Compound & Symmetry & Case & Functional & Result \\
\hline
Ge2ZrF8 & C2/m & sheet, 1 layer & vdW-DF2 & E$_{vac}$ − E$_{CBM}$ 2.80 eV \\
Ag$_3$In & No. 59 & (001)-oriented surface, slab thickness = 15.3 Å & WC & average DOS within approximately ±0.2 eV of the Fermi level 0.274 states/eV per atom \\